At the HISS level, the (110) surface of Hf3Se4 in C2/m (13.7 Å film) shows a density of states within about 0.2 eV of the Fermi energy of 0.285 states/eV per atom.
According to DFT-PBEsol, a (100)-oriented surface of tantalum tungsten nitride (TaWN) in P4/nmm (6.1 Å thin film) has a density of states within about 0.2 eV of the Fermi energy of 0.693 states/eV per atom.
According to hybrid DFT (HSE06), a (001)-oriented surface of Ca-Ga-Al compound CaGaAl2 in Pnma (16.9 Å thin film) (remark: doubtful) has a density of states within about 0.2 eV of the Fermi energy of 0.239 states/eV per atom.
At the DFT-PBEsol level, the Ti-Ni compound TiNi8 in I4/mmm shows a density of states within about 0.2 eV of the Fermi energy of 1.204 states/eV per atom, a DOS spin polarization near EF of -45.06 % and a largest local spin magnetic moment μ_spin of 0.314 μ_B.
At the HSE03 level, the (100) surface of Ba2MnO4 in I4/mmm (9.8 Å film) (remark: not the ground state) shows a density of states within about 0.2 eV of the Fermi energy of 0.072 states/eV per atom, a DOS spin polarization near EF of -8.95 % and a largest local spin magnetic moment μ_spin of 3.142 μ_B.
According to optB88-vdW, a (11-20)-oriented surface of Au-Cu-Sn compound AuCu2Sn3 in R-3 (7.3 Å thin film) has a density of states within about 0.2 eV of the Fermi energy of 0.534 states/eV per atom.
At the DFT-PBEsol level, a (110)-oriented surface of Pt-Cu compound PtCu4 in I4/mmm (3.9 Å thin film) (remark: doubtful) shows a density of states within about 0.2 eV of the Fermi energy of 0.501 states/eV per atom.
At the hybrid DFT (HSE06) level, a (101)-oriented surface of La2Ta2O5Se2 in I4/mmm (4.0 Å thin film) shows a density of states within about 0.2 eV of the Fermi energy of 0.526 states/eV per atom.
According to BEEF-vdW, a (110)-oriented surface of cobalt gallium germanide (CoGaGe) in F-43m (9.8 Å thin film) has a density of states within about 0.2 eV of the Fermi energy of 0.672 states/eV per atom.
According to DFT (LDA), the (001) surface of Al in P4132 (8.7 Å film) has a density of states within about 0.2 eV of the Fermi energy of 0.393 states/eV per atom.
According to r²SCAN+D3(BJ), a (10-10)-oriented surface of V-W compound V2W in P-3m1 (14.7 Å thin film) has a density of states within about 0.2 eV of the Fermi energy of 1.216 states/eV per atom.
At the DFT-PBEsol level, Ni3Cu in C2/m shows a density of states within about 0.2 eV of the Fermi energy of 1.366 states/eV per atom, a Fermi-surface average of vF of 2.154 10⁵ m/s, a DOS spin polarization near EF of -70.79 % and a largest local spin magnetic moment μ_spin of 0.525 μ_B.